Crystal & Symmetry & Case & Theory & Force from third-order IFCs as % of that from second-order IFCs at classical thermal displacements & 4ph percentage of the scattering rate of heat-carrying modes & Coherences' conductivity κ_C as a percentage of total lattice thermal conductivity \\
\hline
CaVSi2O6 & C2/c, monoclinic & at T = 300 K & r2SCAN+U & 14 & 10 & 7 \\
Nb2Co2GaSb & I-42d, tetragonal & at T = 300 K & r2SCAN meta-GGA & 11 & 3 & 2 \\
Gd2SnI2 & P-3m1, trigonal & at T = 600 K & r2SCAN+rVV10 & 30 & 17 & 4 \\
B2AsP & I-42d, tetragonal & at T = 600 K & r2SCAN meta-GGA & 15 & 9 & 0.00 \\